DFT results

With DFT-r2SCAN, we obtain for the (010) surface of YbBr₂ (ytterbium(II) bromide) [Pnnm] (16.9 Å film) (remark: doubtful: two programs disagree under PBEsol; 4f levels left out) an ionization potential (IP) of 7.72 eV.
Calculations on the B₂PSb (112̄0) surface [R3m] (6.9 Å film) with rSCAN yield an ionization potential (IP) of 5.28 eV.
With DFT-r2SCAN, we obtain for the (010) surface of RbNbS3 [Cmc21] (12.2 Å film) an ionization potential (IP) of 4.72 eV.
With DFT-HSE06, we obtain for the BiF₂Cl (001) surface [Cmcm] (10.8 Å film) an ionization potential (IP) of 8.83 eV.
Calculations on the B₄P₃As (112̄0) surface [P3m1] (6.5 Å film) with optPBE-vdW yield an ionization potential (IP) of 5.77 eV.
With HISS, we obtain for a two-dimensional crystal of GaAlSeS [P3̄m1] (1 layer) (remark: doubtful) an ionization potential (IP) of 6.49 eV.
Calculations on the (010) surface of Cd2ZnSeTe2 [Cmc21] (11.4 Å film) with DFT-PBEsol yield an ionization potential (IP) of 5.36 eV.
Calculations on the CuHg₂InSe₄ (010) surface [Cm] (6.3 Å film) with DFT-HSE06 yield an ionization potential (IP) of 5.63 eV.
Calculations on the (112̄0) surface of KHS (potassium hydrosulfide) [R3m] (7.4 Å film) with r2SCAN+rVV10 yield an ionization potential (IP) of 4.96 eV.
With DFT (LDA), we obtain for a two-dimensional crystal of 4H-cadmium bromide (4 layers) an ionization potential (IP) of 7.39 eV.
With SCAN+rVV10, we obtain for the (110) surface of SrV₂O₆ (strontium metavanadate) [C2/m] (13.4 Å film) (remark: doubtful: the cells may differ in a second way, such as a distortion that only some of them made, so their differences needn't come from the stated change) an ionization potential (IP) of 6.93 eV.
Calculations on the Mg₂HgZn₂Se₅ (100) surface [I4̄m2] (6.2 Å film) with DFT-r2SCAN yield an ionization potential (IP) of 5.60 eV.